DFT (PBE) run on MnZnTe2, slab model of the (10-10) surface, ~11 Å thick finished: net magnetic moment μ = 1.20 μ_B/atom